{"formula": "trigonal LaCaRbBr6", "sg": "P-31c, #163", "xc": "r2SCAN+rVV10", "principal EFG component V_zz at the Br site [×10²¹ V/m²]": -5.76, "EFG asymmetry parameter η at the Br site": 0.27, "unsigned quadrupole coupling constant (QCC) of Br [MHz]": 43.0, "highest pure quadrupole resonance frequency of bromine [MHz]": 21.8}
{"formula": "tetragonal AuPdTiHf", "sg": "P4mm, #99", "xc": "r2SCAN meta-GGA", "Hf 5d partial density of states at the Fermi level per eV per Hf atom": 0.53, "Ti 3d partial density of states at the Fermi level per eV per Ti atom": 0.85, "Pd 4d partial density of states at the Fermi level per eV per Pd atom": 0.11, "Au 5d partial density of states at the Fermi level per eV per Au atom": 0.054}
{"formula": "B-vanadium pentoxide", "xc": "r2SCAN meta-GGA", "band gap pressure coefficient [meV/GPa]": 2.4, "computed band-gap deformation potential dE_g/d ln V [eV]": -0.30, "computed hydrostatic deformation potential of the lowest direct gap (dE/d ln V) [eV]": 0.34, "K [GPa]": 123, "experiment": "V2O5 (Pmmn): bulk modulus 50 GPa"}
{"formula": "tetragonal silver sulfide", "sg": "P4/nmm, #129", "xc": "r2SCAN+rVV10 shifted to the HSE06 gap", "computed absorption onset relative to the band gap [eV]": 1.22, "direct absorption onset at α = 10 μm⁻¹ [eV]": 2.37, "direct-transition absorption coefficient α(589 nm) [per μm]": 2.5, "theoretical maximum power conversion efficiency of a 0.5 μm thick solar cell from direct absorption [%]": 6.4}